Simulation summary

[WC] LaAuOS in Cmme: mh* (harmonic average over directions) = 0.303 m0, isotropic shear modulus μ (Hill approximation) = 32.04 GPa, Hill-averaged Young's modulus = 85.78 GPa, isotropic Poisson ratio (VRH) = 0.339, isotropic aggregate VP = 3.944 km s⁻¹
[LAK] K2ThPbSeS3 in Pm, #6: mh* (harmonic average over directions) = 0.738 m0
[TASK] SnInPSe in P3m1: mh* (harmonic average over directions) = 0.226 m0
[LDA] Rb2SeF4Br2 in I4/mmm, #139: mh* (harmonic average over directions) = 0.481 m0
[GGA-PBEsol] MgLiCuSnSe4 in I-4, #82: mh* (harmonic average over directions) = 0.296 m0, isotropic shear modulus μ (Hill approximation) = 16.29 GPa, Hill-averaged Young's modulus = 43.64 GPa, C11 = 58.66 GPa, C12 = 41.62 GPa, C13 = 37.07 GPa
[LDA] ordered AgAlSe0.5S1.5 in C2, #5 (remark: doubtful): mh* (harmonic average over directions) = 0.580 m0
[r²SCAN] Rb3AgI4 in Cmmm, #65 (remark: doubtful): mh* (harmonic average over directions) = 2.376 m0
[r2SCAN+rVV10] MgPbCdO2ICl in Cm (remark: doubtful): mh* (harmonic average over directions) = 0.787 m0
[GGA-PBEsol] Na2LiMoF6 in Fm-3m (remark: doubtful): mh* (harmonic average over directions) = 5.482 m0
[GGA-PBEsol] NaPS2 in Cc, #9: mh* (harmonic average over directions) = 1.093 m0, Γ-point frequency of the computational cell's topmost phonon branch = 520.8 cm-1, isotropic shear modulus μ (Hill approximation) = 7.79 GPa, Hill-averaged Young's modulus = 20.51 GPa, isotropic Poisson ratio (VRH) = 0.317, isotropic aggregate VP = 3.643 km s⁻¹
[r²SCAN] ordered Hg0.2Cd0.8Se0.2Te0.8 in R3m, #160: mh* (harmonic average over directions) = 0.129 m0
[SCAN+rVV10] Pb3Bi2Te6 in R-3m, #166: mh* (harmonic average over directions) = 0.099 m0
[r²SCAN] BaCaOsO6 in P3, #143 (remark: doubtful): mh* (harmonic average over directions) = 2.432 m0
[r²SCAN] RbLiZnO2 in P3m1: mh* (harmonic average over directions) = 1.486 m0
[rVV10] CaClI in C2/m, #12 (remark: doubtful): mh* (harmonic average over directions) = 1.034 m0
[TASK] ordered Cd0.5Hg0.5S0.25Se0.25Te0.5 in Cmm2, #35: mh* (harmonic average over directions) = 0.179 m0
[HSE06] Cs2Ca2SbBi in P4mm, #99 (remark: doubtful): mh* (harmonic average over directions) = 2.037 m0
[optB88-vdW] NaAgGa2Te4 in I-4, #82: mh* (harmonic average over directions) = 0.210 m0
[WC] Sb3GaP4 in P3m1, #156: mh* (harmonic average over directions) = 0.296 m0
[GGA-PBEsol] ScInS2 in R-3m, #166 (remark: doubtful: the gap is so narrow that the bands may be inverted): mh* (harmonic average over directions) = 0.248 m0
[LDA] CdSn2I6 in C2/m, #12: mh* (harmonic average over directions) = 0.706 m0
[LDA] ordered Ga0.5Al0.5P0.5Sb0.5 in Pmc2_1, #26 (remark: doubtful: the gap is so narrow that the bands may be inverted): mh* (harmonic average over directions) = 0.195 m0
[r2SCAN+D3(BJ)] K2SnTeO6 in R3, #146 (remark: doubtful): mh* (harmonic average over directions) = 6.177 m0
[r²SCAN] BaAl2Se4 in I422 (remark: doubtful): mh* (harmonic average over directions) = 1.609 m0
[AM05] LaSH in P-6m2, #187: mh* (harmonic average over directions) = 0.437 m0
[SCAN+rVV10] TaRuAs in F-43m, #216: mh* (harmonic average over directions) = 0.593 m0
[r²SCAN] ordered In0.2Al0.4Ga0.4P0.2As0.8 in Cm, #8: mh* (harmonic average over directions) = 0.210 m0, Γ-point frequency of the computational cell's topmost phonon branch = 407.7 cm-1, enthalpy of mixing ΔH_mix from the Cm end members InAl4PAs4 and InGa4PAs4 = 0.863 meV atom⁻¹
[GFN1-xTB (tight binding)] ordered MoTe0.25S0.25Se1.5 in Cm, #8 (remark: doubtful: it relaxed to a cell whose proportions differ from the given one's by over 8%): mh* (harmonic average over directions) = 1.325 m0, isotropic shear modulus μ (Hill approximation) = 26.74 GPa, Hill-averaged Young's modulus = 67.90 GPa, Γ-point frequency of the computational cell's topmost phonon branch = 333.7 cm-1, isotropic Poisson ratio (VRH) = 0.269
[r²SCAN] Cd2Hg2ZnS5 in R3m: mh* (harmonic average over directions) = 0.249 m0
[r²SCAN] ordered KMg0.5Cd0.5As in P-4m2, #115 (remark: doubtful): mh* (harmonic average over directions) = 0.552 m0
[WC] CuYTe2 in R3m, #160 (remark: doubtful: the gap is so narrow that the bands may be inverted): mh* (harmonic average over directions) = 0.309 m0
[rSCAN] RbTaOI2Br2 in C2, #5 (remark: doubtful): mh* (harmonic average over directions) = 0.774 m0